compound; symmetry; system; functional; remark; result
MoC2; P6222; -; GGA-PBEsol; -; density of states N(E) averaged over approximately E_F ± 0.2 eV 0.341 states/eV per atom
rhombohedral Mg2GeSiO6; R3; -; GGA-PBE; doubtful: it includes the strain energy of another functional's geometry; ΔH_f -2.30 eV atom⁻¹
α-quartz silicon(IV) oxide; P3221; +3% [1-100] uniaxial strain, lateral dimensions fixed; CHGNet 0.3.0+D3(BJ) (machine-learned potential); -; "energy difference ΔE with respect to the unstrained lattice 2.530 meV/atom; longitudinal stress in uniaxial tension (+) or compression (−) 2.124 GPa"
orthorhombic BaSrZr2O6 (barium strontium zirconium oxide); Pmm2; -1.2% strain applied along the [001] axis; rigid-ion Morse (force field); doubtful; "energy difference ΔE with respect to the unstrained lattice 2.489 meV/atom; longitudinal stress in uniaxial tension (+) or compression (−) -4.666 GPa"